formula	space group	method	remark	result
NbOClBr2	C2	r2SCAN+D3(BJ)	-	m_h* (harmonic average over directions) 1.977 m₀
Y2TeSeF2	C2/m	r²SCAN	-	m_h* (harmonic average over directions) 0.371 m₀; largest normal-mode wavenumber at the simulation cell's Brillouin-zone center 433.2 cm^-1; formation energy referenced to the R-3m phases of YSeF and YTeF 9.501 meV/atom
SrPdH4	Immm	r²SCAN	-	m_h* (harmonic average over directions) 0.724 m₀
NaCaLaH6	P3	GGA-PBEsol	doubtful	m_h* (harmonic average over directions) 1.663 m₀
Cs2AgI	R3m	r²SCAN	-	m_h* (harmonic average over directions) 2.557 m₀
Na2YScS4	P2/m	LDA	-	m_h* (harmonic average over directions) 0.487 m₀
RbInO2	R-3m	BEEF-vdW	doubtful	m_h* (harmonic average over directions) 1.606 m₀
Ga2B2P3Sb	R3m	LDA	-	m_h* (harmonic average over directions) 0.237 m₀